Computed values

Crystal & System & Method & Lowest Wiberg bond order from Ru to ammonia & Highest Wiberg bond order from Ru to ammonia & WBI for the Ru–O_water bond \\
\hline
Ru(NH3)4(H2O)2²⁺ (aq) & S = 0 state in an octahedral environment & ωB97M-V/SMD//B3LYP-D4 with no outer waters & 0.36 & 0.43 & 0.23 \\